First-principles data

crystal	space group	theory	result
Pd2Ni4Zn5Cd	I4/mmm, #139	SevenNet-0 (machine-learned potential)	shear modulus (Hill average) 25.68 GPa; Young's modulus (Hill average) 72.44 GPa; highest zone-centre vibration of the computed cell 217.9 cm⁻¹; energy of mixing from PdNi2Zn3 and PdNi2Cd3 in the P4/mmm structure 11.53 meV/atom; Poisson's ratio (Hill average) 0.410; longitudinal speed of sound in a polycrystal 4.313 km/s
NaAuSnSe2	P2/c	PBEsol	shear modulus (Hill average) 10.99 GPa; Young's modulus (Hill average) 28.99 GPa; Poisson's ratio (Hill average) 0.319; longitudinal speed of sound in a polycrystal 2.566 km/s; transverse speed of sound in a polycrystal 1.323 km/s
Ba4Ca3ScSb4	I-42m	PBEsol	shear modulus (Hill average) 8.24 GPa; Young's modulus (Hill average) 22.73 GPa; highest zone-centre vibration of the computed cell 209.5 cm⁻¹; energy of mixing from BaCaSb and BaScSb in the P4/nmm structure 26.30 meV/atom; Poisson's ratio (Hill average) 0.379
Sr4GeSe5	I4, #79	PET-OMAD-S (machine-learned potential)	shear modulus (Hill average) 25.00 GPa; Young's modulus (Hill average) 62.75 GPa; elastic constant C11 95.45 GPa; elastic constant C12 22.26 GPa; elastic constant C13 13.19 GPa; elastic constant C33 96.03 GPa